{"formula": "orthorhombic Ga2AlInSb4", "sg": "Pmm2", "xc": "PBE+D3(BJ)", "remark": "doubtful: it includes the strain energy of another functional's geometry", "energy of mixing ΔE_mix (reference states: InGa3Sb4 and InAl3Sb4, both in space group Pmm2) [meV/atom]": 3.251}